Relaxed structures from a DFT study of the gas-phase protolysis MoH2Cp2 + (CH3)3CNH2 → MoH((CH3)3CNH)Cp2 + H2

They can include metastable forms and fragments. Learned potentials proposed many of the starting structures.

A free molecule (14 C, 21 H, 1 Mo and 1 N atoms, singlet), relaxed in ωB97X-D3(BJ):
37
pbc="F F F"
Mo -0.621 0.907 0.154
C 2.432 -1.187 0.369
H 2.364 -1.219 1.467
H 3.323 -1.76 0.063
H 2.577 -0.141 0.061
C 1.159 -1.766 -0.27
C 1.325 -1.726 -1.802
H 1.394 -0.684 -2.149
H 2.239 -2.253 -2.124
H 0.467 -2.205 -2.302
C 1.022 -3.233 0.169
H 0.121 -3.688 -0.276
H 0.935 -3.3 1.266
H 1.892 -3.832 -0.146
N -0.034 -1.051 0.181
H -0.773 -1.699 0.406
C -0.012 2.668 1.442
H 0.275 3.627 1.017
C 0.879 1.603 1.795
H 1.956 1.595 1.646
C 0.122 0.577 2.406
H 0.513 -0.389 2.711
C -1.242 0.937 2.399
H -2.064 0.355 2.812
C -1.32 2.257 1.826
H -2.219 2.862 1.763
C -1.318 2.31 -1.484
H -0.95 3.329 -1.579
C -0.793 1.161 -2.157
H 0.065 1.15 -2.825
C -1.601 0.05 -1.828
H -1.411 -0.972 -2.142
C -2.612 0.454 -0.924
H -3.404 -0.173 -0.519
C -2.449 1.872 -0.736
H -3.12 2.508 -0.167
H 0.885 1.053 -0.522
